We ran HSE06 on B_Si–Mg_Si in quartz (silicon(IV) oxide) (P3221, No. 154) (charge -2, spin 1/2, about C1 symmetry, nucleus: Si with 4 O at 1.59 to 1.63 Å, 3.09 Å from the atom with the most spin) and found that its net unpaired spin inside the atomic Voronoi polyhedron is -0.001 electrons.
When Al_Si–B_Si in elemental silicon (charge -1, spin 1/2, about C3v symmetry, nucleus: Si with 1 B at 2.04 Å and 3 Si at 2.39 to 2.40 Å, 2.04 Å from the atom with the most spin, mean of 3 alike) is calculated with DD-PBE0 on HSE06 geometries (remark: probably depends on the cell's size), the net unpaired spin inside the atomic Voronoi polyhedron is 0.015 electrons.
We ran HSE06 on a vacancy of Si in 3C-SiC (F-43m) (3C polytype, charge +1, spin 1/2, about C2v symmetry, nucleus: Si with 4 C at 1.85 to 1.90 Å, 1.85 Å from the atom with the most spin, mean of 6 alike) (remark: a lower, rearranged state exists; the state is in doubt; may be spin-contaminated) and found that its net unpaired spin inside the atomic Voronoi polyhedron is 0.009 electrons, its atomic s spin population ρs (PAW sphere) is -0.003 electrons, its p-projected spin magnetization within the atom's PAW sphere is -0.007 electrons and its integrated d spin density inside the atomic PAW sphere is 0.010 electrons.
We ran r2SCAN on HSE06 geometries on Ta_Hf in monoclinic hafnium dioxide (charge -1, spin 1, about C1 symmetry, nucleus: Hf with 7 O at 2.06 to 2.25 Å, 3.39 Å from the atom with the most spin) and found that its net unpaired spin inside the atomic Voronoi polyhedron is 0.019 electrons.
We ran r2SCAN on HSE06 geometries on C_N–Va_N in β-trisilicon tetranitride (charge +1, spin 1/2, on the N site with 3 Si at a mean 1.74 Å and the N site with 3 Si at a mean 1.74 Å, about C1 symmetry, nucleus: Si with 2 N at 1.74 Å and 1 C at 1.85 Å, 1.85 Å from the atom with the most spin) (remark: this charge is never the stable one) and found that its net unpaired spin inside the atomic Voronoi polyhedron is 0.001 electrons.